Computed values

HgCdZn2Se4 (P-42m, No. 111); DFT-r2SCAN (remark: doubtful: it includes the strain energy of another functional's geometry); mixing enthalpy with respect to P-43m Zn3CdSe4 and P-43m CdHg3Se4: 6.054 meV/atom